Simulation summary

At the HISS level, a Hf-for-Ti substitution (next to 4 Pt, 4 Ti and 4 Zn) in Ti-Pt-Zn compound Ti₃Pt₂Zn (space group Pmma) (1/12 substitution) (remark: doubtful) shows a total magnetization of the cell of 9.432 Bohr magnetons and a maximum spin magnetic moment on a single atom of 0.934 Bohr magnetons.
At the DFT-PBEsol level, a N-for-O substitution (site 5 of 5) in MgZrTiO₅ (magnesium zirconium titanium oxide) (space group Cmc2₁) (3.33% N doping) shows a total magnetization of the cell of 1 Bohr magnetons and a maximum spin magnetic moment on a single atom of 0.591 Bohr magnetons.
At the TASK level, a neutral Hg antisite on the Li site in Li₂HgBr₄ (lithium mercury bromide) (space group I4̄2m) (supercell of 35 atoms) shows a total magnetization of the cell of 0.992 Bohr magnetons and a maximum spin magnetic moment on a single atom of 0.392 Bohr magnetons.
According to DFT-PBEsol, a neutral Cl vacancy defect (site 2 of 3) in RbCuCl₃ (rubidium copper chloride) (space group C2/c) (supercell of 40 atoms) (remark: doubtful) has a total magnetization of the cell of 7 Bohr magnetons.
According to hybrid DFT (HSE06), a Sc-for-Ge substitution (site 1 of 2) in GeSe₂ (space group Fdd2) (1/12 substitution) (remark: doubtful) has a total magnetization of the cell of 1 Bohr magnetons.
At the DFT-PBEsol level, Er substituting for Y in 2H-YCuO2 (space group P63/mmc) (1 in 8) shows a total magnetization of the cell of 3 Bohr magnetons and a maximum spin magnetic moment on a single atom of 2.804 Bohr magnetons.
At the DFT (r2SCAN) level, a Hf-for-Y substitution (8-fold site) in Y₃SbO₇ (space group Cmcm) (1/12 substitution) (remark: doubtful: two programs disagree under PBEsol) shows a total magnetization of the cell of 1 Bohr magnetons.
According to r2SCAN+D4, a neutral Zn vacancy defect (site 3 of 7) in ordered Cd₀.₁₂₅Zn₀.₈₇₅O (space group P3m1) (supercell of 48 atoms) (remark: doubtful) has a total magnetization of the cell of 1.997 Bohr magnetons.
At the hybrid DFT (HSE06) level, a neutral Ba vacancy defect (12-fold site) in BaBr₂F₈ (space group I4̄) (supercell of 44 atoms) shows a total magnetization of the cell of 2 Bohr magnetons and a maximum spin magnetic moment on a single atom of 0.137 Bohr magnetons.
According to mBEEF, a Co-for-Fe substitution in LiFeO₃ (lithium iron oxide) (space group R3̄) (1/8 substitution) has a total magnetization of the cell of 1 Bohr magnetons and a maximum spin magnetic moment on a single atom of 2.367 Bohr magnetons.
At the MS1 level, a Bi-for-Ti substitution in ilmenite NiTiO₃ (1/8 substitution) (remark: not the ground state) shows a total magnetization of the cell of 15 Bohr magnetons and a maximum spin magnetic moment on a single atom of 1.665 Bohr magnetons.
According to DFT (r2SCAN), a P-for-O substitution (3-fold site) in sodalite-type Ca₄Al₆O₁₃ (1/26 substitution) has a total magnetization of the cell of 1 Bohr magnetons and a maximum spin magnetic moment on a single atom of 0.456 Bohr magnetons.